SCAN+rVV10 predicts that TaTiWMo (space group P4mm) has an electronic DOS in a window of about ±0.2 eV centered on the Fermi energy of 1.178 states/eV per atom and a mean Fermi velocity ⟨v_F⟩ of 4.732 10⁵ m/s.
HSE06 gives In₂B₂AsSb₃ (space group P4̄m2) a C44 of 47.08 GPa, a Hill-averaged Poisson ratio of 0.257, an empirically predicted hardness H_V of 6.242 GPa, a longitudinal wave velocity of the polycrystalline aggregate of 4.611 km s⁻¹, a shear sound speed (polycrystalline) of 2.637 km s⁻¹ and a Debye temperature Θ_D from the average sound velocity of 301.8 K.
HSE06 predicts that Ag3PoF (space group Pm-3m) has a calculated band gap of 0.00 eV.
PBEsol predicts that WIr₃ (space group Pm3̄m) has an intrinsic resistivity at 300 K of 17.5 μΩ cm.
r2SCAN predicts that Mg₂GeSiN₄ (space group I4̄) has a V/N of 11.1 Å3/atom.
r2SCAN gives AgHfZn₄ (space group P6/mmm) a volumetric mass density of 9.523 g/cm³, a mean nearest-neighbor separation of 2.615 angstrom, a lattice constant a of 4.287 angstrom, a c lattice constant of 6.001 angstrom and an average Ag-site bond length (14 nearest neighbors) of 2.915 angstrom.
HSE12s gives TiSn₃O₈ (space group Immm) a V/N of 11.4 Å3/atom.
r2SCAN gives NbRhPtAg (space group I4̄m2) an intrinsic resistivity at 300 K of 10.6 μΩ cm.
r2SCAN predicts that CoPd (space group P4/mmm) has a V/N of 13.1 Å3/atom.
MS2 gives LaY₂F₃At₆ (space group Cm) a calculated minimum direct band gap of 2.226 eV.
LDA (VWN) gives W₂RuCu (space group Cmmm) a calculated band gap of 0.00 eV.
optPBE-vdW predicts that SrLaAg₂As₂ (space group P3̄m1) (on the lattice of SrLaAg2Sb2) has an electronic DOS in a window of about ±0.2 eV centered on the Fermi energy of 0.481 states/eV per atom.
PBEsol predicts that V₄FeW₃ (space group Im3̄m) (remark: doubtful) has a ΔE_mix vs. Pm3̄m VW and Pm3̄m VFe of 17.26 meV atom⁻¹.
HSE06 predicts that BeZn2HgTe4 (space group P-42m) has a calculated band gap of 1.65 eV.
r2SCAN predicts that ordered Hf₁.₅Ti₀.₅Ge (space group Fmm2) has a V/N of 18.5 Å3/atom.
PET-OMAD-S (machine-learned potential) gives SrPb₂Te₃ (space group P3̄m1) a V/N of 34.5 Å3/atom.
HSE06 gives InGaAl2P4 (space group P-4m2) a calculated minimum direct band gap of 2.380 eV.
r2SCAN predicts that ordered Fr₂Se₀.₅S₂.₅ (space group Cm) has a volumetric mass density of 5.019 g/cm³, a mean nearest-neighbor separation of 2.723 angstrom, a lattice constant a of 11.45 angstrom, a lattice parameter b of 7.841 angstrom, a c lattice constant of 8.337 angstrom and a lattice parameter β (conventional cell) of 90.68 degrees.
BLYP gives PdNi₂Al (space group P4/mmm) a formation energy from the elements of -0.46 eV/atom.
HSE06 predicts that InVO₂ (space group R3̄m) has a bulk modulus B of 149 GPa.
PBEsol predicts that AuGa (space group I4₁/amd) has an electronic DOS in a window of about ±0.2 eV centered on the Fermi energy of 0.427 states/eV per atom and a mean Fermi velocity ⟨v_F⟩ of 7.473 10⁵ m/s.
r²SCAN+rVV10 predicts that ThCdNAs (space group R3̄m) has a V/N of 20.7 Å3/atom.
HSE06 gives Ni2In-type Fe₂Ge a net magnetization of 1.96 μB per atom.
PBEsol predicts that ZnCd₄SSe₄ (space group Imm2) has a CBM effective mass of 0.07 mₑ.
r²SCAN+rVV10 predicts that ordered Hf₀.₂Ti₀.₈S₂ (space group C2/m) (+1.6% biaxial strain in the (001) plane, other dimensions held) has a ΔE vs. the undeformed cell of 4.750 meV atom⁻¹ and a direction-averaged in-plane stress σ_ip (positive for tension) of 2.276 GPa.
PBEsol predicts that ordered Sn₀.₂₅Si₀.₇₅ (space group Cm) (+3% biaxial strain in the (001) plane) has a V/N of 24.1 Å3/atom.
r²SCAN+D4 predicts that Cs₂InGaH₄ (space group Amm2) has a CBM effective mass of 0.14 mₑ.
LDA predicts that Sc₂InSe (space group R3m) has an electronic DOS in a window of about ±0.2 eV centered on the Fermi energy of 0.641 states/eV per atom and a mean Fermi velocity ⟨v_F⟩ of 3.380 10⁵ m/s.
r2SCAN predicts that TlPbBr₃ (space group R3c) has a V/N of 38.8 Å3/atom.
r2SCAN gives ZrIrCoAl (space group F4̄3m) (remark: without LO-TO splitting) an ω_max(Γ) of 284 cm-1.
r2SCAN predicts that Ba₄N₂HCl (space group R3̄m) has a V/N of 25.9 Å3/atom.
LAK gives GeTe (space group Cmc2₁) (on the lattice of SiTe) an electronic DOS in a window of about ±0.2 eV centered on the Fermi energy of 0.126 states/eV per atom.